Calculated properties

Compound & Space group & System & Functional & Result \\
\hline
AlB2-type TaB$_2$ & P6/mmm, hexagonal & (10$\bar{1}$1) facet & the study of adsorption in HSE06 (starting from r²SCAN's structures) & ΔE_O* (HSE06) -1.241 eV \\
cubic SiAs$_4$Se$_8$ & F$\bar{4}$3m, cubic & (1 0 0) facet & the study of adsorption in HSE06 (starting from r²SCAN+rVV10's structures) & ΔE_O* (HSE06) 1.45 eV; ΔE_S* (HSE06) 1.24 eV; E$_{ads}$(O) − E$_{ads}$(S) (HSE06) 0.21 eV \\
CaAl2Se4 & Cccm & (011) surface & the study of adsorption in HSE06 (starting from r²SCAN's structures) & ΔE_O* (HSE06) 1.45 eV; ΔE_S* (HSE06) 0.50 eV; E$_{ads}$(O) − E$_{ads}$(S) (HSE06) 0.95 eV \\
Sc5Ge2Sb2 & Cmce & (100) surface & the study of adsorption in HSE06 (starting from r²SCAN's structures) & ΔE_O* (HSE06) -2.49 eV \\
orthorhombic Sc$_2$AlSi & Amm2, orthorhombic & (0 0 1) facet & the study of adsorption in HSE06 (starting from r²SCAN's structures) & ΔE_O* (HSE06) -1.917 eV \\
tetragonal Ta$_2$Mo & I4/mmm, tetragonal & (1 1 0) facet & the study of adsorption in HSE06 (starting from r²SCAN's structures) & ΔE_O* (HSE06) -2.132 eV \\
orthorhombic Ba$_2$BeP$_2$ & Ibam, orthorhombic & (0 1 0) facet & the study of adsorption in HSE06 (starting from r²SCAN's structures) & ΔE_O* (HSE06) 0.03 eV; ΔE_S* (HSE06) -1.48 eV; E$_{ads}$(O) − E$_{ads}$(S) (HSE06) 1.51 eV \\
tetragonal HgZn$_3$Te$_4$ & I$\bar{4}$2m, tetragonal & (1 0 2) facet & the study of adsorption in HSE06 (starting from r²SCAN+rVV10's structures) & ΔE_O* (HSE06) 2.00 eV; ΔE_S* (HSE06) 0.72 eV; E$_{ads}$(O) − E$_{ads}$(S) (HSE06) 1.275 eV \\